First-principles data

Q: What does SOGGA give for Ta<sub>4</sub>Te<sub>5</sub>Se<sub>3</sub> (Cm, #8) (remark: doubtful: it includes the strain energy of another functional's geometry)?
A: The mixing energy relative to TaSe<sub>2</sub> and TaTe<sub>2</sub> in the P-3m1 structure is 5.079 meV/atom.